First-principles data

r²SCAN run on CrYO4F [No. 12] finished: heat of formation = -2.87 eV/atom
r²SCAN run on Al3GaPt2PbO11 [No. 186], temperature: 300 finished: lattice thermal conductivity along the most conductive direction at 300 K (BTE, r2SCAN) = 5.09 W/m·K, Tr(κ_L)/3 of the isotopically pure material at 300 K (BTE, r2SCAN functional) = 4.95 W/m·K, proportion of heat-carrying phonon scattering due to four-phonon interactions in an r2SCAN BTE calculation at 300 K = 9.6 %, phonon MFP at 50% of cumulative κ_L at 300 K from the Boltzmann transport equation with r2SCAN = 15.9 nm, lattice thermal conductivity along the a axis at 300 K from the Boltzmann transport equation with r2SCAN = 5.09 W/m·K, κ_lat,b (300 K, BTE, r2SCAN) = 5.09 W/m·K
HSE run on hafnon (hafnium orthosilicate) finished: calculated band gap = 7.24 eV; vs lab value: HfSiO4 (amorphous): band gap = 6.0 eV
r²SCAN run on AlSc2O4 [No. 227] finished: theoretical density = 3.85 g/cm³, decomposition energy ΔE_d (compound minus competing phases) = 153 meV atom⁻¹, cohesion energy = 6.68 eV/atom, DOS at the Fermi level = 0.23 per eV per atom
HSE run on Cu12Si5O16 [No. 197] finished: heat of formation = -1.53 eV/atom
r²SCAN run on Bi2Sr2O7 [No. 74] finished: K_0 = 117 GPa
r²SCAN run on beta-zirconium monosilicide [No. 63] finished: K_0 = 150 GPa
r²SCAN run on ordered CdSe0.25S0.75 [No. 31] finished: lattice thermal conductivity along the a axis at 300 K from the Boltzmann transport equation with r2SCAN = 7.76 W/m·K, κ_lat,b (300 K, BTE, r2SCAN) = 7.77 W/m·K, c-axis phonon thermal conductivity κ_ph at T = 300 K (Boltzmann transport equation, r²SCAN meta-GGA) = 8.37 W/m·K, phonon MFP at 50% of cumulative κ_L at 300 K from the Boltzmann transport equation with r2SCAN = 238.1 nm, Tr(κ_L)/3 of the isotopically pure material at 300 K (BTE, r2SCAN functional) = 8.14 W/m·K, proportion of heat-carrying phonon scattering due to four-phonon interactions in an r2SCAN BTE calculation at 300 K = 30.1 %
r²SCAN run on SnGaSr [No. 187] finished: Allen-Dynes logarithmic average frequency ω_ln calculated with the r2SCAN functional = 7.9 meV, r2SCAN London penetration depth λ_L in the clean limit = 79 nm, r2SCAN superconducting coherence length in the clean limit = 1520 nm, twice the first moment of the Eliashberg function α²F(ω) in r2SCAN = 55 meV²
the Bethe-Salpeter equation (on r²SCAN's bands) run on BaTeF6 [P21], gap: G0W0 finished: BSE-calculated electron–hole binding energy of the lowest-lying spin-singlet exciton = 1.750 eV, E(first bright exciton) − E(S_1) = 0.000 meV, splitting between the lowest singlet and the first non-dark singlet = 0.000 meV, total oscillator strength of the first bright excitonic transition = 1.45 per nm³, oscillator strength of the first bright exciton along its strongest polarization direction = 4.3 per nm³, singlet–triplet energy gap ΔE_ST = 1302.8 meV
Boltzmann equation in r²SCAN run on Ca3N2 [C2/m], temperature: 300 finished: BTE-calculated mean phonon thermal conductivity κ_ph at 300 K using the r²SCAN functional = 2.97 W/m·K, lattice thermal conductivity along the least conductive direction at 300 K (BTE, r2SCAN) = 2.33 W/m·K, max/min LTC anisotropy at 300 K (DFT-r2SCAN + BTE) = 1.53, mean relative phonon linewidth at 300 K (r2SCAN) = 4.2 %, wave-like tunneling fraction of the lattice thermal conductivity at 300 K calculated with r2SCAN = 24 %
the Bethe-Salpeter equation (on r²SCAN's bands) run on CoLiK2H6 [No. 164] finished: BSE-calculated electron–hole binding energy of the lowest-lying spin-singlet exciton = 2.323 eV, E(first bright exciton) − E(S_1) = 1732 meV, splitting between the lowest singlet and the first non-dark singlet = 1732 meV, total oscillator strength of the first bright excitonic transition = 0.34 per nm³, oscillator strength of the first bright exciton along its strongest polarization direction = 1.0 per nm³, singlet–triplet energy gap ΔE_ST = 481.5 meV
r²SCAN+rVV10 run on InRbI2 [No. 62] finished: heat of formation = -1.10 eV/atom
r²SCAN run on Ta2HfMg3Nd2La2Ba2O18 [No. 14] finished: heat of formation = -3.44 eV/atom
HSE run on Ga3ScHO5 [No. 12] finished: heat of formation = -2.02 eV/atom
r²SCAN run on (010) ordered In0.5Al0.5F2 surface [No. 9] finished: surface energy γ = 0.47 J/m^2
r²SCAN run on (151) Ir5Fe surface [No. 65] finished: WF = 5.16 eV
r²SCAN run on (111) Ag6Mg9Sb8 surface [No. 216] (remark: may be polar) finished: surface energy γ = 0.49 J/m^2
r²SCAN+U run on CuFeO5P [No. 62], gap: own, wavelength: 589, thickness: 30 finished: calculated optical absorption edge minus bandgap = 0.37 eV, calculated Kane energy E_P of the lowest direct interband transition = 0.00 eV, index of refraction at 589 nm = 2.49, Δn at 589 nm = 0.250
r²SCAN run on KUS3 [P63/mmc] finished: V/N = 30.0 Å³ per atom
r²SCAN run on ZrLiSe2 [No. 227] finished: lowest principal plasma energy = 3.26 eV, ratio of the two largest principal plasma energies (smaller/larger) = 1, solar absorptance α_s (flat surface) = 64 %, luminous transmittance in daylight (200 nm film) = 25 %, −ε_1/ε_2 at 555 nm = 0.00, reflectance at 555 nm = 20 %
Boltzmann equation in r²SCAN+U run on Y6Cu11O24 [P-1] (remark: without scattering by spins) finished: lattice thermal conductivity anisotropy κ_max/κ_min at 300 K (r2SCAN+U, BTE) = 1.38, lattice thermal conductivity along the least conductive direction at 300 K (BTE, r2SCAN+U) = 9.78 W/m·K, average κ_lat (r2SCAN+U, 300 K) = 11.65 W/m·K
r²SCAN run on AlZnCd2Si2As5S [No. 1] finished: K_0 = 68 GPa
r²SCAN+rVV10 run on HgCd2SeS2 [I-4m2] finished: K_0 = 59 GPa
HSE run on In3AsS3 [Cm] finished: minimum vertical separation between the two lowest conduction bands near the CBM (HSE06, up to 5 eV) = 1.05 eV, limited electron density-of-states effective mass (HSE06) = 0.16 m_e
Boltzmann transport at a constant relaxation time (r²SCAN's bands fitted to HSE06's, with spin-orbit coupling) run on Tl4SnTe3 [I4/mcm], temperature: 600, bands: hse06, doping: 21 finished: n-type PF_max (600 K, τ = 10 fs) = 28.2 μW/(cm K²), (S²σ)_max for electron doping along the highest-PF axis (CRTA, τ = 10 fs, T = 600 K) = 34.3 μW/(cm K²), ratio of the maximum n-type power factor along the best axis to the worst-axis power factor at the same carrier concentration and 600 K = 1.9, Seebeck coefficient at 600 K and a hole concentration of 10²¹ cm⁻³ in the constant relaxation time approximation = 71 μV/K, conductivity effective mass m*_c at 600 K for a hole concentration of 10²¹ cm⁻³ = 0.54 m_e, complexity factor N_v*K* for p-type doping of 10²¹ carriers/cm³ at 600 K = 3.4
r²SCAN run on ScHf2ZrN4 [P4/mmm], (111) surface finished: surface energy γ = 2.02 J/m^2
HSE run on Ag2GeTe3 [Cmc21] finished: calculated band gap = 0.70 eV; vs lab value: Ag2GeTe3 (phase not stated): band gap = 0.25 eV (electrical)
r²SCAN run on PbSn3As4 [Cmmm] finished: shear modulus μ = 40 GPa, Young's modulus E = 101 GPa
r²SCAN run on Li2HfTiIr2GeSi [R3m], temperature: 300 finished: lattice thermal conductivity along the most conductive direction at 300 K (BTE, r2SCAN) = 10.71 W/m·K, Tr(κ_L)/3 of the isotopically pure material at 300 K (BTE, r2SCAN functional) = 10.25 W/m·K, proportion of heat-carrying phonon scattering due to four-phonon interactions in an r2SCAN BTE calculation at 300 K = 4.3 %, phonon MFP at 50% of cumulative κ_L at 300 K from the Boltzmann transport equation with r2SCAN = 59.5 nm, lattice thermal conductivity along the a axis at 300 K from the Boltzmann transport equation with r2SCAN = 10.71 W/m·K, κ_lat,b (300 K, BTE, r2SCAN) = 10.71 W/m·K
r²SCAN run on VNb3Al8Li4N16 [No. 4] finished: shear modulus μ = 78 GPa, Young's modulus E = 197 GPa
a switching path (energies and Berry phases in r²SCAN) run on Mo2WBi8TeO24 [No. 4] finished: intrinsic coercive field = 9.6 MV/cm